Within mBEEF, K4CaSnSe2Te2 (space group Pm) (lattice fixed to that of K4SnPbSe2Te2) is found to have a theoretical smallest direct gap of 1.485 eV.
Within SOGGA11, ZrPtCuAl (space group F-43m) is found to have a volume of 16.2 Å³/atom.
ordered Hg0.25Mg0.75O (space group P-4m2) was studied in r2SCAN+rVV10, where its energy of formation equals -2.20 eV/atom.
Within r²SCAN, ordered Ga0.75Al0.25P0.25Sb0.75 (space group R3m) is found to have a density of states within about 0.2 eV of the Fermi level of 0.031 states/eV per atom.
ZrV2C2 (space group Immm) was studied in GGA-PBEsol, where its lowest optical phonon at the zone centre (negative if imaginary) equals 187.5 cm⁻¹.
Within LDA, CoGa (space group P213) is found to have a density of states within about 0.2 eV of the Fermi level of 1.015 states/eV per atom, a largest spin moment on one atom of 0.000 μB and a spin polarisation near the Fermi level of -33.66 %.
Within PBEsol+D3, Ga2SSe2 (space group I4_1md) (remark: doubtful: it includes the strain energy of another functional's geometry) is found to have an energy of formation of -0.56 eV/atom.
Mo4SnPN2 (space group P-6m2) was studied in GGA-PBEsol, where its volume equals 13.7 Å³/atom.
Within PET-OMat-S (machine-learned potential), IrRh3 (space group Pm-3m) is found to have an energy of formation of -0.01 eV/atom.
Within r²SCAN, BaPdLi2 (space group R-3m) is found to have a resistivity times mean free path, ρλ (in the basal plane) of 25.58 10⁻¹⁶ Ω m² and a resistivity times mean free path, ρλ (along c) of 21.06 10⁻¹⁶ Ω m².
Ni2VSi3 (space group P-4m2) was studied in MVS, where its density of states within about 0.4 eV of the Fermi level equals 0.612 states/eV per atom.
Within GGA-PBEsol, Fe2Zn2OSe3 (space group C222) (lattice fixed to that of Fe2Zn2OTe3) is found to have a net moment of 0.00 μB/atom.
Within GGA-PBEsol, ZnGa2SiN4 (space group Pmm2) is found to have a volume of 10.9 Å³/atom.
Pt3Ni2Cd (space group P4/mmm) was studied in r²SCAN (remark: doubtful), where its bulk modulus equals 203 GPa.
Within SCAN, L12 Pt3Sn (space group Pm-3m) is found to have a density of states within about 0.2 eV of the Fermi level of 0.293 states/eV per atom and a mean Fermi velocity of 3.454 10⁵ m/s.
MnGa (space group Cmcm) (under +3.6% shear between [100] and [010]) was studied in PET-OMat-S (machine-learned potential), where its energy relative to the unstrained cell equals 0.016 meV/atom and its shear stress equals 0.161 GPa.
Within rVV10, Li2H6PtO6 (space group P-3) (-2.25% biaxial strain in the (0001) plane, other dimensions held) is found to have a theoretical smallest direct gap of 2.503 eV.
TaWGe2Si2 (space group C2/m) was studied in LDA, where its volume equals 14.4 Å³/atom.
Within GGA-PBEsol, Mg2LaZn2 (space group I4/mmm) ((110) plane strained biaxially by -3%, remaining dimensions unchanged) (remark: without LO-TO splitting) is found to have a top optical phonon of 304 cm-1.
Within r²SCAN, Rb2Na4Ag2S3O (space group Pm) is found to have a density of 3.093 g/cm³, a β of the conventional cell of 91.83 ° and a mean distance from S to its 4 nearest neighbours of 2.606 Å.
Ba2SrSO6 (space group Fm-3m) (under 4.5 GPa) was studied in r²SCAN, where its lattice constant a equals 8.094 Å, its density equals 6.143 g/cm³, its mean distance to the nearest neighbour equals 1.991 Å, its shortest distance from Sr to its first shell of neighbours equals 2.363 Å, its longest distance from Sr to its first shell of neighbours equals 2.363 Å and its change in volume equals -3.247 %.
half-Heusler ZrPtSn (-3% [001] uniaxial strain) was studied in BEEF-vdW, where its volume equals 22.0 Å³/atom.
D019 MoIr3 was studied in TPSS (remark: doubtful), where its density of states within about 0.2 eV of the Fermi level equals 0.672 states/eV per atom.
BTeF (space group Amm2) was studied in rVV10, where its volume equals 23.6 Å³/atom.